{"compound": "aluminum", "space_group": "No. 225", "system": "F(i)–Va(Al) complex", "method": "r²SCAN", "remark": "not checked against measurements", "formation energy relative to that of F's most stable site [eV]": 0.00}